Simulation summary

Within r2SCAN meta-GGA, AsCsN₂ [Fd-3m] (remark: doubtful) is found to have a hole eff. mass (directional harmonic avg.) of 0.988 m0.

Within PET-MAD-S 1.6 (machine-learned potential), Pb₂Pt [Fm-3m] is found to have a Voigt–Reuss–Hill shear modulus of 23.73 GPa, a modulus of elasticity (Hill average) of 63.97 GPa, an elastic stiffness c11 of 112.4 GPa, an elastic stiffness c12 of 48.93 GPa, an elastic stiffness c44 of 19.51 GPa and a Poisson's ratio from the Hill-averaged bulk and shear moduli of 0.348.